Computed values

Formula, Space group, Theory, Mean Bader charge (Fe) [e], Mean Bader charge (Rh) [e], Mean Bader charge (Al) [e]
FeRh3Al4, "P4/mmm, No. 123", r²SCAN, -1.59, -2.11, 1.98